Calculated properties

When HfZr4Cu in P4/mmm, #123 is calculated with DFT (PBEsol), the electronic DOS in a window of about ±0.2 eV centered on the Fermi energy is 1.106 states/eV per atom, the G_VRH is 37.74 GPa, the Young's modulus (Voigt–Reuss–Hill average) is 101.3 GPa, the elastic tensor component C11 is 161.8 GPa, the elastic tensor component C12 is 56.68 GPa and the elastic tensor component C13 is 97.25 GPa. We ran DFT (PBEsol) on ZrPdAg in P4/nmm, #129 and found that its electronic DOS in a window of about ±0.2 eV centered on the Fermi energy is 0.643 states/eV per atom, its G_VRH is 44.38 GPa, its Young's modulus (Voigt–Reuss–Hill average) is 119.8 GPa, its elastic tensor component C11 is 158.4 GPa, its elastic tensor component C12 is 132.8 GPa and its elastic tensor component C13 is 107.7 GPa. We ran rigid-ion Morse (force field) on LiNbO3-type zinc metastannate (+1.5% [1-100] uniaxial strain) and found that its strain-induced change in total energy is 1.884 meV per atom and its axial stress under uniaxial loading (tensile positive) is 3.637 GPa. We ran r²SCAN+D3(BJ) on Ti2S3Se in C2/m, #12 and found that its electronic DOS in a window of about ±0.4 eV centered on the Fermi energy is 0.224 states/eV per atom. We ran DFT (PBEsol) on Hg2Mg2S3Se in Pmm2, #25 and found that its lowest zone-center optical phonon frequency (negative if imaginary) is 25.76 1/cm. We ran DFT (r2SCAN) on Mg2Cd2ZnTe5 in R3m, #160 (remark: without LO-TO splitting) and found that its highest phonon wavenumber at q = 0 (without LO–TO splitting) is 279 1/cm. We ran DFT (r2SCAN) on LiNaAl2S4 in I-4, #82 and found that its static dielectric constant ε_0 is 6.7. When AlBP2 in P-4m2, #115 (at a pressure of 4 GPa) is calculated with TPSSh, the calculated direct band gap is 1.346 eV.